Computed values

ZnCdTe₂ in I-42d, no. 122, n-type carriers by r2SCAN + SOC → maximum PF/τ at room temperature 1.2 ×10¹⁰ W/(m K² s), maximum PF/τ at 600 K 3.3 ×10¹⁰ W/(m K² s), maximum PF/τ at 900 K 8.0 ×10¹⁰ W/(m K² s)
Y₃NdS₆ in P2₁/m, no. 11 by r²SCAN → static dielectric constant κ 15.4
Rb3MnH5 in I4/mcm by r²SCAN (remark: without LO-TO splitting) → maximum zone-center phonon frequency (no LO-TO splitting) 1398 cm-1
orthorhombic silicon diphosphide in Pbam, no. 55 by r2SCAN and r2SCAN+rVV10 → ω_LO,max 540 cm-1
AgScSe2 in P-3m1 by r²SCAN → phonon cutoff frequency 298 cm-1, maximum longitudinal phonon frequency at the Gamma point 297 cm-1, average phonon frequency 130 cm-1, Debye temperature from the mean phonon frequency 250 K, largest phonon band gap 0 cm-1, zero-point vibrational energy 24.2 meV/atom
CaSnSeS in Pmm2, electrons by r2SCAN + SOC (remark: The undoped crystal's own electrons and holes change the coefficient by 10 μV/K or more up to 10¹⁸ per cm³ at 300 K, up to 10¹⁹ at 600 K and up to 10¹⁹ at 900 K, and the second set's often at heavier doping and lower temperature too. Those values, of which some even have their sign reversed, hang on the gap, and on giving electrons and holes the same relaxation time. r2SCAN usually makes a gap too narrow. HSE06 gives these bands a gap of 0.13 eV) → thermopower S with 1e+18 carriers/cm³ at room temperature -84 uV/K, thermopower S with 1e+19 carriers/cm³ at room temperature -94 uV/K, thermopower S with 1e+20 carriers/cm³ at room temperature -55 uV/K
MgMnSi2O6 in C2/c by r2SCAN+U → √⟨u²⟩ per Cartesian component for Mg at 0 K 0.054 Å, √⟨u²⟩ per Cartesian component for Mn at 0 K 0.043 Å, √⟨u²⟩ per Cartesian component for Si at 0 K 0.041 Å, √⟨u²⟩ per Cartesian component for O at 0 K 0.057 Å
In₅CoDy in P4/mmm, no. 123 by r²SCAN → percentage lattice strain Δa/a at 1% volume dilatation 0.34, per cent change in c-axis length for a unit-cell volume change of 1 per cent 0.31